Computed values

formula & space group & case & functional & remark & result \\
\hline
Pt2ZnSi2 & C2/m & - & DFT (LDA) & - & density of states within about 0.2 eV of the Fermi level 0.285 states/eV per atom \\
AgKF₅ & C2/m & (100) surface plane, 4.2 Å thick film & DFT-r2SCAN & - & density of states within about 0.2 eV of the Fermi level 0.069 states/eV per atom \\
HfZr2MoC4 & R3m & (11-20) surface, 6.5 Å film & BLYP & - & density of states within about 0.2 eV of the Fermi level 0.402 states/eV per atom \\
Ir₂Mg₂Si & P4/mbm & (100) surface plane, 9.1 Å thick film & DFT-r2SCAN & doubtful & density of states within about 0.2 eV of the Fermi level 0.474 states/eV per atom \\
Y₂Mg & P4/mmm & (110) surface plane, 10.3 Å thick film & mBEEF & - & density of states within about 0.2 eV of the Fermi level 1.261 states/eV per atom \\
VSiTe & P4/nmm & two-dimensional crystal, N = 3 layers & DFT (LDA) & - & density of states within about 0.2 eV of the Fermi level 0.665 states/eV per atom \\
GaCuMn & P6₃/mmc & (10-10) surface plane, 10.6 Å thick film & DFT (LDA) & - & density of states within about 0.2 eV of the Fermi level 0.714 states/eV per atom; spin polarisation near the Fermi level -46.30 %; largest spin moment on one atom 3.434 μB \\
Ta2W3Mo4 & P-3m1 & (11-20) surface, 6.7 Å film & SG4 & - & density of states within about 0.2 eV of the Fermi level 0.961 states/eV per atom \\
Sn₂ZnBa & Cmcm & (001) surface plane, 4.7 Å thick film & DFT-r2SCAN & - & density of states within about 0.2 eV of the Fermi level 0.401 states/eV per atom \\
In₃Ti₂ & P4/m & - & mBEEF & - & density of states within about 0.2 eV of the Fermi level 0.602 states/eV per atom \\
Sc₂C & P-3m1 & (10-10) surface plane, 8.5 Å thick film & WC & - & density of states within about 0.2 eV of the Fermi level 1.170 states/eV per atom \\
VMo3 & Immm & (010) surface, 8.7 Å film & DFT-HSE06 & doubtful & density of states within about 0.2 eV of the Fermi level 0.584 states/eV per atom \\
Ag₅ScY₄ & P4/mmm & (110) surface plane, 9.9 Å thick film & DFT (LDA) & - & density of states within about 0.2 eV of the Fermi level 0.984 states/eV per atom \\
Ga₂Zr & Cmmm & - & DFT-PBEsol & - & density of states within about 0.2 eV of the Fermi level 0.338 states/eV per atom \\
PtIrYSi₂ & P4/nmm & (100) surface plane, 10.2 Å thick film & DFT-HSE06 & - & density of states within about 0.2 eV of the Fermi level 0.304 states/eV per atom \\
B1 NpSb & - & (001) surface plane, 18.4 Å thick film & DFT-PBEsol & - & density of states within about 0.2 eV of the Fermi level 4.103 states/eV per atom; spin polarisation near the Fermi level 96.18 %; largest spin moment on one atom 3.634 μB \\
Co₄LaCaGe₄ & P4/mmm & (101) surface plane, 14.8 Å thick film & DFT-r2SCAN & - & density of states within about 0.2 eV of the Fermi level 0.536 states/eV per atom \\
RhRuNbSc & F-43m & (110) surface plane, 6.7 Å thick film & DFT (LDA) & - & density of states within about 0.2 eV of the Fermi level 0.785 states/eV per atom \\
InAlAsSb & Pmmn & (100) surface, 7.5 Å film & DFT-r2SCAN & doubtful & density of states within about 0.2 eV of the Fermi level 0.417 states/eV per atom \\
PdNiSn2 & P-3m1 & - & DFT-HSE06 & - & density of states within about 0.2 eV of the Fermi level 0.404 states/eV per atom; mean Fermi velocity 9.355 10⁵ m/s \\
Al₂AgTi & I-4m2 & (100) surface plane, 9.7 Å thick film & HSE12 & - & density of states within about 0.2 eV of the Fermi level 0.526 states/eV per atom \\
CoNb₈ & I4/mmm & (100) surface plane, 19.2 Å thick film & DFT-HSE06 & - & density of states within about 0.2 eV of the Fermi level 0.723 states/eV per atom \\
VMoAs4 & Cm & (010) surface, 8.2 Å film & DFT-r2SCAN & - & density of states within about 0.2 eV of the Fermi level 0.346 states/eV per atom \\
VLuO₃ & Pnma & (100) surface plane, 11.1 Å thick film & DFT-PBEsol & - & density of states within about 0.2 eV of the Fermi level 0.509 states/eV per atom; spin polarisation near the Fermi level 100 % \\